Calculated properties

SnSrSiO5 (space group C2/c), temp. 600 K by DFT (r2SCAN) => κL ∥ a (within one 100 nm grain) 1.4 W/(m·K), lattice thermal conductivity along the b axis within a single 100 nm grain 1.6 W/(m·K), lattice thermal conductivity along the c axis within a single 100 nm grain 1.4 W/(m·K)
Ga2SbP (space group P-4m2), holes by HSE06+SOC => absolute Seebeck coefficient S(T = 600 K) at doping level N = 1e+18 cm⁻³ 452 μV K⁻¹, absolute Seebeck coefficient S(T = 600 K) at doping level N = 1e+19 cm⁻³ 272 μV K⁻¹, absolute Seebeck coefficient S(T = 600 K) at doping level N = 1e+20 cm⁻³ 144 μV K⁻¹
Ba3B2N4 (space group P212121), electrons by r²SCAN+SOC => max. power factor/τ (T = 300 K) 5.6 ×10¹⁰ W/(m K² s), max. power factor/τ (T = 600 K) 12 ×10¹⁰ W/(m K² s), max. power factor/τ (T = 900 K) 17 ×10¹⁰ W/(m K² s)
Au2(SeO3)2(SeO4) (space group Cmc21) by r²SCAN and r²SCAN+rVV10 (remark: signs depend on the cell's orientation) => r33 (electronic contribution) 0.42 pm/V, r13 (electronic contribution) -0.71 pm/V, r23 (electronic contribution) -0.35 pm/V, r42 (electronic contribution) -0.56 pm/V, r51 (electronic contribution) -0.88 pm/V
LaBiSe3 (space group P21/m), at 600 K by r²SCAN+rVV10 => Λ_median of heat-carrying phonons 8.3 nm, median speed of heat-carrying phonons 1.6 km/s, median heat-carrier lifetime 4.6 ps
BaAg2O2 (space group I41/amd) by DFT (r2SCAN) => clamped-ion dielectric permittivity ε(∞) 5.39, ionic dielectric constant ε_ion 11.3, optical refractive index 2.32, birefringence Δn 0.005, below-bandgap Fresnel reflectance 0.158, high-frequency polarizability α∞ 13.2 Å³ per formula unit
Ga3Rh (space group P4_2/mnm), conduction electrons by r²SCAN+SOC (remark: The undoped crystal's own electrons and holes change the coefficient by 10 μV/K or more up to 10²¹ per cm³ at 300 K, up to 10²¹ at 600 K and up to 10²¹ at 900 K, and the second set's often at heavier doping and lower temperature too. Those values, of which some even have their sign reversed, hang on the overlap, and on giving electrons and holes the same relaxation time. HSE06 gives these bands no gap) => absolute Seebeck coefficient S(T = 600 K) at doping level N = 1e+18 cm⁻³ -1 μV K⁻¹, absolute Seebeck coefficient S(T = 600 K) at doping level N = 1e+19 cm⁻³ -2 μV K⁻¹, absolute Seebeck coefficient S(T = 600 K) at doping level N = 1e+20 cm⁻³ -4 μV K⁻¹, absolute Seebeck coefficient S(T = 600 K) at doping level N = 1e+21 cm⁻³ -26 μV K⁻¹
SiP2O7 (space group P2_1/c), temp. 600 K by DFT (r2SCAN) => κ_lat (a axis) 12 W/(m·K), lattice thermal conductivity along the b axis 7.9 W/(m·K), κph ∥ c 10 W/(m·K)